First-principles data

an Ir1 O4 W1(100) slab (Cmmm) (thickness t = 13.1 Å) was studied in DFT-PBE, where its E_vac − E_F equals 5.6 eV. Ir3 Ni1 (Pm-3m) was studied in DFT (LDA), where its DOS within ~0.4 eV of E_F equals 1.436 states/eV per atom, its spin polarisation near the Fermi level equals -1.69 %, its maximum local spin moment equals 0.527 μB and its mixing enthalpy (reference states: Ir and Ni, both in space group Fm-3m) equals 111.9 meV per atom. Within r2SCAN+rVV10, S-MgCuAl2 is found to have a DOS within ~0.4 eV of E_F of 0.248 states/eV per atom. a Co1 Si1 Ti1(10-10) slab (P-62m) (thickness t = 15.5 Å) was studied in DFT-PBEsol, where its mean nearest-neighbor separation equals 2.385 Å, its vertical distance between the film's topmost and bottommost nuclei equals 14.40 Å and its minimum interatomic distance equals 2.267 Å. Cu1 In1 O2 (R3m) was studied in DFT-PBEsol, where its heat of formation equals -0.9 eV/atom. Hg2TeSe (P-4m2) was studied in r2SCAN+D3(BJ)-ATM, where its bulk modulus B_0 equals 47 GPa. an Al6 Co2 Cu1 Ir3(10-10) slab (P-3m1) (thickness t = 10.9 Å) was studied in MACE-MPA-0 (machine-learned potential), where its γ_surf equals 2.1 J m-2. An isolated sheet of Ge3 Pb1 Se4 was studied in DFT-PBE (remark: doubtful), where its ionization potential (IP) equals 4.8 eV. an AlB2-type YB2(11-20) slab (thickness t = 9.8 Å) was studied in DFT-r2SCAN, where its theoretical bandgap energy equals 0.0 eV. Experimentally, bulk YB2 (P6/mmm) has a band gap of 0 eV (metallic, no gap). The (010) surface of CrNb2CN2 (Imm2) (8.6 Å film) was studied in DFT-PBEsol, where its magnetic moment per atom equals 0.2 μ_B/atom. The (100) surface of SnSi2Ge3 (I-4m2) (8.1 Å film, hydrogen-capped) was studied in DFT-HSE06, where its theoretical minimum direct energy gap equals 1.538 eV. Within PBE+D3, Hg1 Se2 Zn1 (R3m) (-1% biaxial strain in the (0001) plane ({111} of the parent cubic lattice)) is found to have a theoretical ε(lowest unoccupied) − ε(highest occupied) of 0.000 eV. Within DFT-r2SCAN, a neutral N vacancy defect (Vac_N) in Mo1 N2 Ru1 (P63/mmc) (vs. pure elements, 32 atoms/cell) is found to have an E_form of -0.1 eV. Within DFT-PBEsol, a MnP-type NiGe(010) slab (thickness t = 3.4 Å) is found to have an E_vac − E_F of 4.9 eV. a C2 Nb1 Ta1(11-20) slab (P-6m2) (thickness t = 3.7 Å) was studied in DFT (LDA), where its DOS within ~0.2 eV of E_F equals 0.309 states/eV per atom. Within revPBE, a Ga1 N2 Sc1(010) slab (Pmmn) (thickness t = 9.0 Å) (remark: doubtful: it includes the strain energy of another functional's geometry) is found to have a γ_surf of 0.7 J m-2. an Al2 Cu1 Ru1(110) slab (P4/mmm) (thickness t = 6.4 Å) was studied in DFT-PBEsol, where its DOS within ~0.2 eV of E_F equals 0.415 states/eV per atom. Na2 Nb1 S6 Ta1 (R3) was studied in MACE-MPA-0 (machine-learned potential), where its heat of formation equals -0.9 eV/atom. Within rSCAN, an isolated sheet of Sb2 Te3 (R-3m) (1-layer) is found to have an E_vac − E_CBM of 4.1 eV. Within DFT-PBE, a sheet of GeAsSe is found to have an E_vac − E_CBM of 3.9 eV. Bi1 Sb3 Te6 (Pm) was studied in PBE+D3(BJ), where its heat of formation equals -0.1 eV/atom. an Al2 Mg1(0001) slab (P-3m1) (thickness t = 7.2 Å) was studied in DFT-PBEsol, where its DOS within ~0.2 eV of E_F equals 0.604 states/eV per atom. Ga2 In1 N6 Y3 (Cm) was studied in DFT-PBEsol (remark: doubtful), where its conduction-band effective mass equals 0.20 m0. Within rev-vdW-DF2, Ge2 Sb1 Te5 Y1 (P3m1) is found to have a theoretical largest spacing between adjacent energy levels near the Fermi level of 0.492 eV and a theoretical ε(lowest unoccupied) − ε(highest occupied) of 0.492 eV.